Calculated properties

r²SCAN run on Pd6Cu5Al (Cmmm) finished: imaginary part of the interband dielectric function at 3 eV = 9.4, imaginary part of the interband dielectric function at 5 eV = 5.0